ScGaWO$_6$ (P$\bar{3}$1c, #163) was studied in MACE-MPA-0+D3(BJ) (machine-learned potential), where its cell volume per atom equals 11 Å³ per atom.